{"formula": "a-SiO2 with OH:Si = 1:6 (Si36O75H6 cell)", "case": "reaction Si-OH + HF → Si-F + H2O of one molecule with one Si-OH bond, reaction at Si in 4-fold O coordination, cleaving a representative 1.61 Å bond to O that links 1 H and 1 Si at an angle of 127°", "xc": "transition-state theory on r2SCAN+rVV10", "remark": "not checked against measurements; the glass is a bond-switching model; may be several orders of magnitude too high; the highest of 2 saddles; no tunnelling or back reaction", "log10 of the rate constant in s⁻¹ from the pre-reaction complex at 25 °C": -6.5, "lg r at 25 °C (reaction frequency r per bond in s⁻¹, gas uptake equilibrated at 1 bar)": -6.6}
{"formula": "TiSi2O6 (amorphous)", "case": "reaction Ti-O + H2O → Ti-OH + H-O of one molecule with one Ti-O bond, one scissile bond of 1.75 Å selected for a low-lying transition state, with 4 O around the target Ti and 2 Ti around the leaving O, whose other bond is at 99° to it", "xc": "transition-state theory on r2SCAN+rVV10", "remark": "not checked against measurements; a learned potential made the glass; other bonds change too; the search is unsure in glasses with a metal; the attacked bond doesn't fully break; no tunnelling or back reaction", "log10 of the rate constant in s⁻¹ from the pre-reaction complex at 400 °C": 6.3, "log10 of the rate constant in s⁻¹ from the pre-reaction complex at 900 °C": 9.1}
{"formula": "the gas-phase reaction SiCl3N(C(CH3)(NCH3))(CH3) → CH3NC(CH3)NCH2 + SiHCl3", "xc": "transition-state theory on PBE0-D3(BJ) with Lindemann falloff", "remark": "the same calculation in ωB97M-V missed its lab check on main-group rates", "log10 of the rate constant in s⁻¹ at 300 °C in 100 Pa of N2": -10.2}
{"formula": "outward diffusion of B at the Ru/Si-terminated CsCl-type RuSi(110) surface", "case": "B coverage 1.4 nm⁻², lowest-energy subsurface site (depth ≤ 2.15 Å) → lowest-energy adsorption site", "xc": "RPBE + harmonic transition-state theory on rescaled rev-vdW-DF2 geometries and vibrations", "remark": "not checked against measurements; a host atom moved far off its site", "common logarithm of the first-order rate constant (s⁻¹) at 200 °C": 12.7, "common logarithm of the first-order rate constant (s⁻¹) at 300 °C": 12.7, "common logarithm of the first-order rate constant (s⁻¹) at 400 °C": 12.7}
{"formula": "amorphous SiOCN with 11 at.% H (Si40O40N18C10H14 model)", "case": "reaction Si-C + H2O → Si-OH + H-C of one molecule with one Si-C bond, Si–C scission at a site chosen as representative, 1.86 Å bond, target Si bound to 2 O, 1 N and 1 C, leaving-group C to 2 H and 2 Si at 109°, 110° and 112° to the cleaved bond", "xc": "transition-state theory on r2SCAN+rVV10", "remark": "not checked against measurements; the glass is a bond-switching model; may be several orders of magnitude too high; no tunnelling or back reaction", "log10 of the rate constant in s⁻¹ from the pre-reaction complex at 25 °C": -26.4, "lg r at 25 °C (reaction frequency r per bond in s⁻¹, gas uptake equilibrated at 1 bar)": -26.4}
{"formula": "the gas-phase reaction Al(CH3)I2 → AlI + CH3I", "xc": "transition-state theory on ωB97M-V//PBE0-D3(BJ) with Lindemann falloff", "remark": "this method missed its lab check on main-group rates; the program warned about an electronic state", "log10 of the rate constant in s⁻¹ at 300 °C in 100 Pa of N2": -21.5}
{"formula": "SiO2 (amorphous, ordinary density, from bond switching)", "case": "reaction Si-O + NH3 → Si-NH2 + H-O of one molecule with one Si-O bond, for one 1.64 Å Si–O bond selected for low product energy, attacked Si coordinated by 4 O, leaving O by 2 Si, Si–O–Si angle 143°", "xc": "transition-state theory on r2SCAN+rVV10", "remark": "not checked against measurements; the glass is a bond-switching model; may be several orders of magnitude too high; rough, as the saddle's unstable mode wasn't resolved; no tunnelling or back reaction", "log10 of the rate constant in s⁻¹ from the pre-reaction complex at 25 °C": -8.8, "lg r at 25 °C (reaction frequency r per bond in s⁻¹, gas uptake equilibrated at 1 bar)": -8.9}
{"formula": "amorphous hydrogenated silicon carbonitride (a-SiCN:H) containing 39 at.% hydrogen (Si36N22C28H54 model)", "case": "reaction Si-C + NH3 → Si-NH2 + H-C of one molecule with one Si-C bond, one typical site, d(Si–C) = 1.85 Å, ∠Si–C–X = 106°, 110° and 116° to this bond, attacked Si coordination 1 H + 1 N + 2 C, leaving C coordination 1 H + 3 Si", "xc": "transition-state theory on r2SCAN+rVV10", "remark": "not checked against measurements; the glass is a bond-switching model; other bonds change too; may be several orders of magnitude too high; no tunnelling or back reaction", "log10 of the rate constant in s⁻¹ from the pre-reaction complex at 25 °C": -41.2, "lg r at 25 °C (reaction frequency r per bond in s⁻¹, gas uptake equilibrated at 1 bar)": -42.7}
{"formula": "gas-phase reaction cyclo[C(CH3)CH2CH2CH2CH2CH] → cyclo[C(CH3)CHCH2CH2CHCH] + H2", "xc": "transition-state theory on ωB97M-V//PBE0-D3(BJ) with Lindemann falloff", "remark": "this method missed its lab check on main-group rates", "log10 of the rate constant in s⁻¹ at 300 °C in 100 Pa of N2": -11.3}
{"formula": "the gas-phase reaction Al(CH3CH(CH2)CH3)2(iPr-amd) → Al(CH3CH(CH2)CH3)(iPr-amd)(CH3) + CH3CHCH2", "case": "iPr-amd: N,N'-diisopropylacetamidinate", "xc": "transition-state theory on ωB97M(2)//PBE0-D3(BJ) with Lindemann falloff", "remark": "the same calculation in ωB97M-V missed its lab check on main-group rates", "log10 of the rate constant in s⁻¹ at 300 °C in 100 Pa of N2": -9.4}
{"formula": "Al2SiO5 (amorphous)", "case": "reaction Si-O + NH3 → Si-NH2 + H-O of one molecule with one Si-O bond, at a representative 1.61 Å Si–O bond, attacked Si coordinated by 4 O, leaving O by 1 Si and 1 Al, Si–O–Al angle 150°", "xc": "transition-state theory on r2SCAN+rVV10", "remark": "not checked against measurements; a learned potential made the glass; other bonds change too; may be several orders of magnitude too high; the search is unsure in glasses with a metal; the highest of 2 saddles; includes the molecule's move from another atom, where it may react more easily; the attacked bond doesn't fully break; a higher saddle may lie on the way; no tunnelling or back reaction", "log10 of the rate constant in s⁻¹ from the pre-reaction complex at 25 °C": -3.7}
{"formula": "the gas-phase reaction Al(CH3)BrCl → AlBr + CH3Cl", "xc": "transition-state theory on PBE0-D3(BJ) with Lindemann falloff", "remark": "the same calculation in ωB97M-V missed its lab check on main-group rates", "log10 of the rate constant in s⁻¹ at 300 °C in 100 Pa of N2": -24.4}
{"formula": "inward diffusion of O at the Si-terminated Mo3Si(110) surface", "case": "1.5 O atoms/nm², from its most stable site on the surface to that up to 2.15 Å deep", "xc": "BEEF-vdW + harmonic transition-state theory on rescaled rev-vdW-DF2 geometries and vibrations", "remark": "not checked against measurements", "common logarithm of the first-order rate constant (s⁻¹) at 200 °C": -19.5, "common logarithm of the first-order rate constant (s⁻¹) at 300 °C": -13.9, "common logarithm of the first-order rate constant (s⁻¹) at 400 °C": -9.9}
{"formula": "Zn2SiO4 (amorphous)", "case": "reaction Zn-O + H2O → Zn-OH + H-O of one molecule with one Zn-O bond, attack at Zn in 5-fold O coordination, breaking a typical 2.07 Å bond to O, which has 1 Si and 3 Zn nearest neighbors and bond angles of 96°, 117° and 121° with that bond", "xc": "transition-state theory on r2SCAN+rVV10", "remark": "not checked against measurements; a learned potential made the glass; other bonds change too; may be several orders of magnitude too high; the search is unsure in glasses with a metal; rough, as the saddle's unstable mode wasn't resolved; a higher saddle may lie on the way; no tunnelling or back reaction", "log10 of the rate constant in s⁻¹ from the pre-reaction complex at 25 °C": 3.1, "lg r at 25 °C (reaction frequency r per bond in s⁻¹, gas uptake equilibrated at 1 bar)": -15.2}
{"formula": "migration of the H atom from a deeper site toward the Sc-terminated (010) surface of ScSi", "case": "axes c < a < b, 1.7 H atoms/nm², from its most stable site 2.15 to 4.3 Å deep to that up to 2.15 Å deep, no tunneling", "xc": "RPBE + harmonic transition-state theory on rescaled rev-vdW-DF2 geometries and vibrations", "remark": "not checked against measurements; run without spin, though it may be magnetic", "common logarithm of the first-order rate constant (s⁻¹) at 200 °C": 3.5, "common logarithm of the first-order rate constant (s⁻¹) at 300 °C": 5.1, "common logarithm of the first-order rate constant (s⁻¹) at 400 °C": 6.3}
{"formula": "the gas-phase reaction Pt(MeCp)(CH3)3 → Pt(CH3)2 + cyclo[C(CH3)CH(CH3)CHCHCH]", "xc": "transition-state theory on r2SCAN-D4//PBE0-D3(BJ) with Lindemann falloff", "remark": "the same calculation in ωB97M-V missed its lab check on main-group rates", "log10 of the rate constant in s⁻¹ at 300 °C in 100 Pa of N2": -4.6}
{"formula": "inward migration of atomic nitrogen at the (111) surface of rhodium", "case": "adsorbed nitrogen at 10.6 atoms per nm² (6 per cell), only the most loosely bound atom leaving the adlayer, from its most favorable surface site to its most favorable site at most 2.15 Å below the surface", "xc": "RPBE + harmonic transition-state theory on rescaled rev-vdW-DF2 geometries and vibrations", "remark": "not checked against measurements; metastable, as a structure with two adatoms bonded lies lower; the saddle leads to a state with a displaced host atom", "common logarithm of the first-order rate constant (s⁻¹) at 200 °C": 1.5, "common logarithm of the first-order rate constant (s⁻¹) at 300 °C": 3.5, "common logarithm of the first-order rate constant (s⁻¹) at 400 °C": 4.9}
{"formula": "gas-phase reaction SiCl(CH3)3 → Si(CH2)(CH3)2 + HCl", "xc": "transition-state theory on ωB97M-V//PBE0-D3(BJ) with Lindemann falloff", "remark": "this method missed its lab check on main-group rates; the saddle lies below the separated products", "log10 of the rate constant in s⁻¹ at 300 °C in 100 Pa of N2": -14.5}
{"formula": "amorphous SiOₓ with x = 1.5 (modelled as Si44O66)", "case": "reaction Si-Si + NH3 → Si-NH2 + H-Si of one molecule with one Si-Si bond, at one 2.36 Å bond picked for a low product, with the attacked Si bonded to 2 O and 2 Si, and the leaving Si to 2 O and 2 Si at angles of 97°, 115° and 117° to the bond", "xc": "transition-state theory on r2SCAN+rVV10", "remark": "not checked against measurements; the glass is a bond-switching model; other bonds change too; may be several orders of magnitude too high; no tunnelling or back reaction", "log10 of the rate constant in s⁻¹ from the pre-reaction complex at 25 °C": -44.9, "lg r at 25 °C (reaction frequency r per bond in s⁻¹, gas uptake equilibrated at 1 bar)": -44.9}
{"formula": "C diffusing outward at the Pd(100) surface", "case": "1.6 C atoms/nm², from the lowest-energy site at a depth of 2.15–4.3 Å to the lowest-energy site within 2.15 Å below the surface", "xc": "RPBE + harmonic transition-state theory on rescaled rev-vdW-DF2 geometries and vibrations", "common logarithm of the first-order rate constant (s⁻¹) at 200 °C": 1.6, "common logarithm of the first-order rate constant (s⁻¹) at 300 °C": 3.6, "common logarithm of the first-order rate constant (s⁻¹) at 400 °C": 5.0}
{"formula": "inward migration of atomic nitrogen at the (110) surface of molybdenum", "case": "N overlayer of areal density 10.7 nm⁻² (6 atoms per cell), most weakly held atom penetrating from its optimal site no more than 2.15 Å beneath the surface to its optimal site 2.15 to 4.3 Å beneath it, remainder left adsorbed", "xc": "BEEF-vdW + harmonic transition-state theory on rescaled rev-vdW-DF2 geometries and vibrations", "remark": "not checked against measurements", "common logarithm of the first-order rate constant (s⁻¹) at 200 °C": -5.5, "common logarithm of the first-order rate constant (s⁻¹) at 300 °C": -2.3, "common logarithm of the first-order rate constant (s⁻¹) at 400 °C": 0.0}
{"formula": "gas-phase reaction Al(N(CH3)2)Cl2 → AlHCl2 + CH3NCH2", "xc": "transition-state theory on ωB97M(2)//PBE0-D3(BJ) with Lindemann falloff", "remark": "the same calculation in ωB97M-V missed its lab check on main-group rates; the saddle lies below the separated products", "log10 of the rate constant in s⁻¹ at 300 °C in 100 Pa of N2": -2.1}
{"formula": "amorphous Hf2Si2O5N2", "case": "reaction Hf-N + NH3 → Hf-NH2 + H-N of one molecule with one Hf-N bond, at one 2 Å bond picked as typical, with the attacked Hf bonded to 5 O and 1 N, and the leaving N to 2 Si and 1 Hf at angles of 100° and 139° to the bond", "xc": "transition-state theory on r2SCAN+rVV10", "remark": "not checked against measurements; a learned potential made the glass; other bonds change too; the search is unsure in glasses with a metal; includes the molecule's move from another atom, where it may react more easily; the attacked bond doesn't fully break; a higher saddle may lie on the way; no tunnelling or back reaction", "log10 of the rate constant in s⁻¹ from the pre-reaction complex at 400 °C": 3.2, "log10 of the rate constant in s⁻¹ from the pre-reaction complex at 900 °C": 7.4}
{"formula": "H in-diffusion at Si-terminated tetragonal MoSi2(112)", "case": "from the most stable absorbed state of H at depth ≤ 2.15 Å to that at depth 2.15–4.3 Å, at 1.2 atoms/nm², tunneling ignored", "xc": "BEEF-vdW + harmonic transition-state theory on rescaled rev-vdW-DF2 geometries and vibrations", "remark": "not checked against measurements", "common logarithm of the first-order rate constant (s⁻¹) at 200 °C": 10.1, "common logarithm of the first-order rate constant (s⁻¹) at 300 °C": 10.6, "common logarithm of the first-order rate constant (s⁻¹) at 400 °C": 11.0}
{"formula": "gas-phase reaction CH3CH2I → C2H4 + HI", "xc": "transition-state theory on ωB97M(2)//PBE0-D3(BJ) with Lindemann falloff", "remark": "the same calculation in ωB97M-V missed its lab check on main-group rates", "log10 of the rate constant in s⁻¹ at 300 °C in 100 Pa of N2": -7.5}
{"formula": "gas-phase reaction Al(C2H5)2Cl → AlH(C2H5)Cl + C2H4", "xc": "transition-state theory on ωB97M-V//PBE0-D3(BJ) with Lindemann falloff", "remark": "this method missed its lab check on main-group rates", "log10 of the rate constant in s⁻¹ at 300 °C in 100 Pa of N2": -0.1}
{"formula": "silicon-rich hydrogenated amorphous silicon nitride (SiN:H) with 13% H (modelled as Si52N56H16)", "case": "reaction Si-N + NH3 → Si-NH2 + H-N of one molecule with one Si-N bond, at one 1.75 Å bond picked as typical, with the attacked Si bonded to 4 N, and the leaving N to 3 Si at angles of 118° and 127° to the bond", "xc": "transition-state theory on r2SCAN+rVV10", "remark": "not checked against measurements; the glass is a bond-switching model; may be several orders of magnitude too high; the attacked bond doesn't fully break; a higher saddle may lie on the way; no tunnelling or back reaction", "log10 of the rate constant in s⁻¹ from the pre-reaction complex at 25 °C": -40.7, "lg r at 25 °C (reaction frequency r per bond in s⁻¹, gas uptake equilibrated at 1 bar)": -40.7}
{"formula": "amorphous SiO_x (x = 1.75) in a supercell of composition Si40O70", "case": "reaction Si-Si + HF → Si-F + H-Si of one molecule with one Si-Si bond, at a 2.32 Å bond chosen as representative, where the Si under attack is bound to 3 O and 1 Si and the departing Si to 2 O and 2 Si, the latter's back bonds at 106°, 106° and 117° to the bond", "xc": "transition-state theory on r2SCAN+rVV10", "remark": "not checked against measurements; the glass is a bond-switching model; other bonds change too; may be several orders of magnitude too high; no tunnelling or back reaction", "log10 of the rate constant in s⁻¹ from the pre-reaction complex at 25 °C": -16.9, "lg r at 25 °C (reaction frequency r per bond in s⁻¹, gas uptake equilibrated at 1 bar)": -23.7}
{"formula": "O ingress at the Si-terminated (111) face of TiSi2 (C54)", "case": "axes a < b < c, 1.5 O atoms/nm², from its most stable site up to 2.15 Å deep to that 2.15 to 4.3 Å deep", "xc": "rev-vdW-DF2 + harmonic transition-state theory", "remark": "not checked against measurements; the clean surface is partly reconstructed", "common logarithm of the first-order rate constant (s⁻¹) at 200 °C": 6.5, "common logarithm of the first-order rate constant (s⁻¹) at 300 °C": 7.6, "common logarithm of the first-order rate constant (s⁻¹) at 400 °C": 8.5}
{"formula": "gas-phase reaction Al(N(CH3)2)2(EtCp) → AlH(N(CH3)2)(EtCp) + CH3NCH2", "xc": "transition-state theory on PBE0-D3(BJ) with Lindemann falloff", "remark": "the same calculation in ωB97M-V missed its lab check on main-group rates", "log10 of the rate constant in s⁻¹ at 300 °C in 100 Pa of N2": -2.6}
{"formula": "gas-phase reaction CH3N(CH3)CH2CH2NCH2 → HN(CH3)2 + CH2CHNCH2", "xc": "transition-state theory on ωB97M(2)//PBE0-D3(BJ) with Lindemann falloff", "remark": "the same calculation in ωB97M-V missed its lab check on main-group rates", "log10 of the rate constant in s⁻¹ at 300 °C in 100 Pa of N2": -8.0}
{"formula": "O migration toward the Co/Si-terminated (100) face of CoSi from just beneath it", "case": "O coverage 1.3 nm⁻², lowest-energy subsurface site (depth ≤ 2.15 Å) → lowest-energy adsorption site", "xc": "rev-vdW-DF2 + harmonic transition-state theory", "remark": "not checked against measurements", "common logarithm of the first-order rate constant (s⁻¹) at 200 °C": 9.3, "common logarithm of the first-order rate constant (s⁻¹) at 300 °C": 10.0, "common logarithm of the first-order rate constant (s⁻¹) at 400 °C": 10.4}